Formula  Symmetry  Case  expt.  Method  Remark  Result
intermetallic Ir$_{2}$NiCuAl$_{4}$  No. 65  -  -  DFT (r2SCAN)  -  electronic DOS in a window of about ±0.2 eV centered on the Fermi energy 0.274 states/eV per atom
CrB-type BNb  -  -  -  SCAN+rVV10  -  electronic DOS in a window of about ±0.2 eV centered on the Fermi energy 0.222 states/eV per atom; Fermi velocity averaged over the Fermi surface 6.242 10⁵ m/s
magnesium titanium zirconium carbide (MgTiZr$_{2}$C)  No. 123  using the MgScZr$_{2}$C cell parameters  -  SCAN  -  electronic DOS in a window of about ±0.2 eV centered on the Fermi energy 0.566 states/eV per atom
cobalt carbide (Co$_{2}$C)  No. 58  uniaxial strain ε = -1.2% along [100]  -  DFT-PBEsol  -  electronic DOS in a window of about ±0.2 eV centered on the Fermi energy 0.900 states/eV per atom; strain energy 0.877 meV/atom; stress along the uniaxial loading direction (positive for tension) -2.695 GPa
calcium scandium copper silicide (CaScCu$_{2}$Si$_{2}$)  No. 164  -  -  hybrid DFT (HSE06)  -  electronic DOS in a window of about ±0.2 eV centered on the Fermi energy 0.339 states/eV per atom; shear modulus (VRH average) 52.36 GPa; E$_{Hill}$ 128.6 GPa; c$_{11}$ 195.1 GPa; c$_{12}$ 38.73 GPa; c$_{13}$ 46.99 GPa
intermetallic Nb$_{5}$VMo$_{2}$  No. 5  uniaxial strain ε = -4.5% along [100]  -  hybrid DFT (HSE06)  -  electronic DOS in a window of about ±0.2 eV centered on the Fermi energy 0.686 states/eV per atom; strain energy 21.26 meV/atom; stress along the uniaxial loading direction (positive for tension) -10.46 GPa
intermetallic WCu$_{5}$  No. 189  -  -  DFT (LDA)  -  electronic DOS in a window of about ±0.2 eV centered on the Fermi energy 0.395 states/eV per atom
intermetallic Cr$_{3}$MnSn$_{2}$  No. 99  -  -  hybrid DFT (HSE06)  -  electronic DOS in a window of about ±0.2 eV centered on the Fermi energy 0.611 states/eV per atom
rock-salt InP  -  -  -  MS2  -  electronic DOS in a window of about ±0.2 eV centered on the Fermi energy 0.499 states/eV per atom; Fermi velocity averaged over the Fermi surface 7.076 10⁵ m/s
vanadium indium nitride (V$_{2}$InN)  No. 194  using the Ti$_{2}$InN cell parameters  -  DFT (LDA)  -  electronic DOS in a window of about ±0.2 eV centered on the Fermi energy 0.965 states/eV per atom
intermetallic Mn$_{5}$Fe  No. 65  -  -  DFT (r2SCAN)  doubtful  electronic DOS in a window of about ±0.2 eV centered on the Fermi energy 0.539 states/eV per atom; spin polarization near E$_{F}$ 16.75 %; maximum site-projected spin moment 3.573 Bohr magnetons
intermetallic Ti$_{2}$Bi  No. 139  -  -  DFT (LDA)  -  electronic DOS in a window of about ±0.2 eV centered on the Fermi energy 1.249 states/eV per atom
PdMn7  Fm-3m  -3% biaxial strain in the (001) plane  -  DFT (r2SCAN)  -  electronic DOS in a window of about ±0.2 eV centered on the Fermi energy 0.670 states/eV per atom; spin polarization near E$_{F}$ -51.85 %; maximum site-projected spin moment 3.856 Bohr magnetons
intermetallic TiAl  No. 51  -  TiAl (P4/mmm): shear modulus = 61.6 GPa (single crystal, unrelaxed, resolved on {111}<11-2> slip system, from measured elastic constants), Young's modulus = 176 GPa (polycrystal, 298 K, stoichiometric binary); TiAl (γ, P4/mmm): Poisson's ratio = 0.238  DFT-PBEsol  -  electronic DOS in a window of about ±0.2 eV centered on the Fermi energy 1.007 states/eV per atom; Fermi velocity averaged over the Fermi surface 2.268 10⁵ m/s; shear modulus (VRH average) 68.19 GPa; E$_{Hill}$ 172.0 GPa; Hill-averaged Poisson ratio 0.261; polycrystalline longitudinal elastic wave velocity v$_{l}$ 7.312 km s⁻¹
Sn3SiGe4  Cm  +3% uniaxial strain along [001]  -  hybrid DFT (HSE06)  -  electronic DOS in a window of about ±0.2 eV centered on the Fermi energy 0.032 states/eV per atom; strain energy 6.543 meV/atom; stress along the uniaxial loading direction (positive for tension) 2.668 GPa
intermetallic Sc$_{2}$FePd  No. 123  -  -  optB88-vdW  -  electronic DOS in a window of about ±0.2 eV centered on the Fermi energy 0.355 states/eV per atom; Fermi velocity averaged over the Fermi surface 4.482 10⁵ m/s
Sb2Al3P5  I-4m2  at 3 GPa  -  SCAN  -  electronic DOS in a window of about ±0.2 eV centered on the Fermi energy 0.145 states/eV per atom
intermetallic LuRuIn$_{5}$  No. 123  using the LaRuIn$_{5}$ cell parameters  -  HISS+SOC  -  electronic DOS in a window of about ±0.2 eV centered on the Fermi energy 0.295 states/eV per atom
cubic perovskite Cl$_{3}$CsHg  -  -  -  WC  -  electronic DOS in a window of about ±0.2 eV centered on the Fermi energy 0.134 states/eV per atom
Al$_{4}$AsBi$_{2}$Sb  No. 10  -  -  HSEsol  -  electronic DOS in a window of about ±0.2 eV centered on the Fermi energy 0.367 states/eV per atom
MoVCu2Ge4  P4mm  -  -  OFR2  -  electronic DOS in a window of about ±0.2 eV centered on the Fermi energy 0.419 states/eV per atom
intermetallic TaRhNi$_{4}$  No. 216  under biaxial strain of +1.5% in the (001) plane, other dimensions fixed  -  hybrid DFT (HSE06)  -  electronic DOS in a window of about ±0.2 eV centered on the Fermi energy 0.640 states/eV per atom; strain energy 9.279 meV/atom; average in-plane stress (tensile positive) 8.046 GPa
intermetallic Rh$_{5}$Pt  No. 123  -  -  DFT (r2SCAN)  -  electronic DOS in a window of about ±0.2 eV centered on the Fermi energy 1.348 states/eV per atom; polarization-averaged intraband plasma energy 8.817 eV; Drude plasma frequency for light polarized in the basal plane 9.021 eV; free-carrier plasma energy in the c direction 8.392 eV; ρ$_{0λ}$ averaged over transport directions 3.730 10⁻¹⁶ Ω m²; bulk resistivity × MFP, basal plane 3.529 10⁻¹⁶ Ω m²
MnP-type GeNi  -  -1% (001) biaxial strain  -  DFT (r2SCAN)  -  electronic DOS in a window of about ±0.2 eV centered on the Fermi energy 0.320 states/eV per atom; strain energy 1.792 meV/atom; average in-plane stress (tensile positive) -2.292 GPa
intermetallic CaPt$_{3}$Cu$_{2}$  No. 191  -  -  AM05  doubtful  electronic DOS in a window of about ±0.2 eV centered on the Fermi energy 0.544 states/eV per atom
strontium lithium aluminum silicide (Sr$_{2}$Li$_{3}$Al$_{4}$Si)  No. 115  -  -  DFT (LDA)  -  electronic DOS in a window of about ±0.2 eV centered on the Fermi energy 0.433 states/eV per atom
hafnium vanadium carbide (Hf$_{3}$VC$_{4}$)  No. 47  using the Hf$_{3}$TaC$_{4}$ cell parameters  -  hybrid DFT (HSE06)  -  electronic DOS in a window of about ±0.2 eV centered on the Fermi energy 0.234 states/eV per atom
C$_{2}$SiTa$_{2}$V  No. 107  -  -  DFT (r2SCAN)  -  electronic DOS in a window of about ±0.2 eV centered on the Fermi energy 0.337 states/eV per atom
yttrium nickel germanide (YNiGe)  No. 129  -  -  TM  -  electronic DOS in a window of about ±0.2 eV centered on the Fermi energy 0.883 states/eV per atom
LuO3  Cmcm  -2% biaxial strain in the (001) plane  -  r²SCAN+rVV10  -  electronic DOS in a window of about ±0.2 eV centered on the Fermi energy 0.826 states/eV per atom; strain energy 0.102 meV/atom; average in-plane stress (tensile positive) -0.540 GPa
strontium lanthanum palladium antimonide (SrLaPd$_{2}$Sb$_{2}$)  No. 164  -  -  DFT (r2SCAN)  -  electronic DOS in a window of about ±0.2 eV centered on the Fermi energy 0.281 states/eV per atom
intermetallic BaRhZn$_{2}$  No. 160  using the BaRhCu$_{2}$ cell parameters  -  DFT (LDA)  -  electronic DOS in a window of about ±0.2 eV centered on the Fermi energy 0.451 states/eV per atom; Fermi velocity averaged over the Fermi surface 4.309 10⁵ m/s